Computed values

amorphous SiO2 with 4.1 OH per nm², reaction [C6H4N3]* + Hf(NMe2)4 → NMe2* + [C6H4N3]Hf(NMe2)3 (Hf(NMe2)4 = tetrakis(dimethylamido)hafnium) at a full inhibitor layer of benzotriazole (bound by benzotriazole + OH* → C6H4N3* + H2O; 2.1 per nm²), 1.45 nm² cell, gas at 10 Pa by transition-state theory on r²SCAN+rVV10 (remark: not checked against measurements; an unconfirmed saddle; one patch of a glass that a learned potential made; the slab has a lower form; with estimated vibrations) -> log10 of the pre-exponential factor for the reaction from the adsorbed state in s⁻¹ at 250 °C 10.5, lg(k/s⁻¹) for the reaction starting from the adsorbed state, 250 °C 2.9
bare TiN(100), reaction MoO2Cl2 → MoO2Cl2* (between the inhibitors) at a full inhibitor layer of butyltrihydroxysilane (bound by Si(nBu)(OH)3 → SiC4H11O3* + ½ H2; 5.6 per nm²), less one molecule per cell,, 1.78 nm² cell, gas at 10 Pa by transition-state theory on r²SCAN+rVV10 (remark: not checked against measurements; from a constrained structure, not a true saddle; the top may be a constrained point on the way into the layer; with estimated vibrations) -> log10 of the pre-exponential factor for the reaction from the adsorbed state in s⁻¹ at 400 °C 14.8, lg(k/s⁻¹) for the reaction starting from the adsorbed state, 400 °C 9.3
a-Si3N4 surface bearing 4.3 NH2 groups and 4.3 NH groups per nm², reaction [C5HF6O2]* + HfCp(NMe2)3 → NMe2* + [C5HF6O2]Hf(C5H5)(NMe2)2 (HfCp(NMe2)3 = (cyclopentadienyl)tris(dimethylamido)hafnium) at a full inhibitor layer of hexafluoroacetylacetone (enol) (bound by Hhfac + NH2* → C5HO2F6* + NH3; 1.7 per nm²), 1.16 nm² slab cell, gas phase at 10 Pa by transition-state theory on r²SCAN+rVV10 (remark: not checked against measurements; a higher saddle may lie on the way; its edge-sharing tetrahedra may be unusually reactive; one patch of a glass that a learned potential made; the slab has a lower form; with estimated vibrations) -> log10 of the pre-exponential factor for the reaction from the adsorbed state in s⁻¹ at 250 °C 11.0, lg(k/s⁻¹) for the reaction starting from the adsorbed state, 250 °C -17.9
clean (0001) surface of ruthenium, reaction [C4H9S]* + Hf(NO3)4 → NO3* + [C4H9S]Hf(NO3)3 at a full inhibitor layer of butanethiol (bound by BuSH → C4H9S* + ½ H2; 5.7 per nm²), less one molecule per cell,, 1.57 nm² slab cell, gas phase at 10 Pa by transition-state theory on r²SCAN+rVV10 (remark: not checked against measurements; from a constrained structure, not a true saddle; the adsorbed precursor is ionized, so this holds only at about one per cell; the top may be a constrained point on the way into the layer; with estimated vibrations) -> log10 of the pre-exponential factor for the reaction from the adsorbed state in s⁻¹ at 250 °C 12.1, lg(k/s⁻¹) for the reaction starting from the adsorbed state, 250 °C 2.8
amorphous Ta2O5 with 4.7 OH/nm², reaction Ru(PhEt)(Et-chd) → RuC8H12* + C8H10* (Ru(PhEt)(Et-chd) = (1-ethyl-1,4-cyclohexadiene)(ethylbenzene)ruthenium), 1.27 nm² slab cell, gas phase at 10 Pa by transition-state theory on r²SCAN+rVV10 (remark: this method missed its lab check on sticking probabilities; a lower path may exist; crowded by its periodic images; one patch of a glass that a learned potential made; the saddle may be that of another motion; the slab has a lower form; with estimated vibrations) -> log10 of the pre-exponential factor for the reaction from the adsorbed state in s⁻¹ at 250 °C 11.7, lg(k/s⁻¹) for the reaction starting from the adsorbed state, 250 °C -5.4
amorphous MoO3 slab with a surface OH density of 4.1 per nm², modeling the native oxide on molybdenum, reaction Mo(NMe2)4 → Mo(NMe2)3* + NMe2* (with one of the surface's O pulled off it and onto the Mo; Mo(NMe2)4 = tetrakis(dimethylamido)molybdenum), 1.46 nm² slab cell, gas phase at 10 Pa by transition-state theory on r²SCAN+rVV10 (remark: this method missed its lab check on sticking probabilities; from a constrained structure, not a true saddle; its electronic state is in doubt; one patch of a glass that a learned potential made; with estimated vibrations) -> log10 of the pre-exponential factor for the reaction from the adsorbed state in s⁻¹ at 250 °C 12.3, lg(k/s⁻¹) for the reaction starting from the adsorbed state, 250 °C -6.8
bare W(110), reaction Mo(NtBu)2(NMe2)2 → Mo(NtBu)(NMe2)2* + NtBu* (Mo(NtBu)2(NMe2)2 = bis(tert-butylimido)bis(dimethylamido)molybdenum) at a full inhibitor layer of ethanol (bound by EtOH → C2H5O* + ½ H2; 6.7 per nm²), 1.48 nm² cell, gas at 10 Pa by transition-state theory on r²SCAN+rVV10 (remark: not checked against measurements; a structure isn't fully relaxed; from a constrained structure, not a true saddle; its electronic state is in doubt; the inhibitors move aside, over an unknown barrier; with estimated vibrations) -> log10 of the pre-exponential factor for the reaction from the adsorbed state in s⁻¹ at 250 °C 9.2, lg(k/s⁻¹) for the reaction starting from the adsorbed state, 250 °C -65.0
a-TiO2 with chemisorbed Ru(EtCp) (OH: 4.1 nm⁻², bound through O, formed from Ru(EtCp)2 + O-H* with EtCpH released), reaction Ru(EtCp)* + H2 → RuH* + EtCpH, 1.46 nm² slab cell, gas phase at 10 Pa by transition-state theory on r²SCAN+rVV10 (remark: not checked against measurements; a lower path may exist; includes a rearrangement of the surface; one patch of a glass that a learned potential made; the adsorbed molecule has a nearly broken bond; the saddle may be that of another motion; with estimated vibrations) -> log10 of the pre-exponential factor for the reaction from the adsorbed state in s⁻¹ at 250 °C 13.0, lg(k/s⁻¹) for the reaction starting from the adsorbed state, 250 °C -25.1
Cu2O(100) surface bearing 5.6 bridging OH groups per nm², representing the native oxide of copper, reaction Ru(EtCp)(NC4H4) → C11H12NRu* + H* (by C-H scission; Ru(EtCp)(NC4H4) = (ethylcyclopentadienyl)(pyrrolyl)ruthenium), 1.43 nm² slab cell, gas phase at 10 Pa by transition-state theory on r²SCAN+rVV10 (remark: this method missed its lab check on sticking probabilities; with estimated vibrations) -> log10 of the pre-exponential factor for the reaction from the adsorbed state in s⁻¹ at 250 °C 12.7, lg(k/s⁻¹) for the reaction starting from the adsorbed state, 250 °C -1.4
amorphous HfO2 with 6.7 OH/nm², reaction O-H* + Hf(NMe2)4 → O-Hf(NMe2)3* + HNMe2 (Hf(NMe2)4 = tetrakis(dimethylamido)hafnium) at a full inhibitor layer of trimethoxy(phenyl)silane (bound by SiPh(OMe)3 + H* → SiC8H11O2* + CH4O; 2.5 per nm²), 1.19 nm² slab cell, gas phase at 10 Pa by transition-state theory on r²SCAN+rVV10 (remark: not checked against measurements; from a constrained structure, not a true saddle; one patch of a glass that a learned potential made; with estimated vibrations) -> log10 of the pre-exponential factor for the reaction from the adsorbed state in s⁻¹ at 250 °C 9.9, lg(k/s⁻¹) for the reaction starting from the adsorbed state, 250 °C -32.6
clean (110) surface of molybdenum, reaction [C6H17N2Si]* + Mo(cht)(CO)3 → [C6H17N2Si]Mo(cht)(CO)2* + CO (Mo(cht)(CO)3 = tricarbonyl(cycloheptatriene)molybdenum) at a full inhibitor layer of bis(dimethylamino)dimethylsilane (bound by SiMe2(NMe2)2 → SiC6H17N2* + ½ H2; 2.0 per nm²), 1.54 nm² slab cell, gas phase at 10 Pa by transition-state theory on r²SCAN+rVV10 (remark: not checked against measurements; an unconfirmed saddle; with estimated vibrations) -> log10 of the pre-exponential factor for the reaction from the adsorbed state in s⁻¹ at 250 °C 10.3, lg(k/s⁻¹) for the reaction starting from the adsorbed state, 250 °C -6.2
native oxide of tungsten, modeled as amorphous WO3 with 4.1 OH per nm², reaction HfCp2Me2 → Hf(C5H5)2Me* + Me* (HfCp2Me2 = bis(cyclopentadienyl)dimethylhafnium), 1.46 nm² slab cell, gas phase at 10 Pa by transition-state theory on r²SCAN+rVV10 (remark: this method missed its lab check on sticking probabilities; one patch of a glass that a learned potential made; with estimated vibrations) -> log10 of the pre-exponential factor for the reaction from the adsorbed state in s⁻¹ at 250 °C 11.9, lg(k/s⁻¹) for the reaction starting from the adsorbed state, 250 °C 6.7
amorphous Al2O3 with 7.2 OH per nm², reaction O-H* + WCl5 → O-WCl4* + HCl at a full inhibitor layer of aniline (bound by aniline + OH* → C6H6N* + H2O; 4.5 per nm²), 1.11 nm² cell, gas at 10 Pa by transition-state theory on r²SCAN+rVV10 (remark: not checked against measurements; from a constrained structure, not a true saddle; one patch of a glass that a learned potential made; the slab has a lower form; with estimated vibrations) -> log10 of the pre-exponential factor for the reaction from the adsorbed state in s⁻¹ at 400 °C 12.4, lg(k/s⁻¹) for the reaction starting from the adsorbed state, 400 °C -9.6
m-ZrO2(-111) hydroxylated with 4.5 bridging OH nm⁻², reaction MoCl5 → MoCl4* + Cl* at a full inhibitor layer of butylphosphonic acid (bound by BuPO3H2 + OH* → PC4H10O3* + H2O; 4.5 per nm²), 1.33 nm² slab cell, gas phase at 10 Pa by transition-state theory on r²SCAN+rVV10 (remark: not checked against measurements; from a constrained structure, not a true saddle; the reference layer relaxed to a lower form; with estimated vibrations) -> log10 of the pre-exponential factor for the reaction from the adsorbed state in s⁻¹ at 400 °C 12.4
clean (111) surface of copper, reaction Hf(OtBu)4 → C16H35HfO4* + H* (by C-H scission; Hf(OtBu)4 = tetrakis(tert-butoxo)hafnium) at a full inhibitor layer of butylphosphonic acid (bound by BuPO3H2 → PC4H10O3* + ½ H2; 5.4 per nm²), less one molecule per cell,, 1.48 nm² slab cell, gas phase at 10 Pa by transition-state theory on r²SCAN+rVV10 (remark: not checked against measurements; a surface atom is drawn up, over an unknown barrier; from a constrained structure, not a true saddle; the inhibitors move aside, over an unknown barrier; the reference layer relaxed to a lower form; with estimated vibrations) -> log10 of the pre-exponential factor for the reaction from the adsorbed state in s⁻¹ at 250 °C 11.6, lg(k/s⁻¹) for the reaction starting from the adsorbed state, 250 °C -19.3